Simulation summary

r2SCAN meta-GGA run on monoclinic InGa2Al2 (C2/m) finished: electronic density of states at the Fermi level N(EF) = 0.32 per eV per atom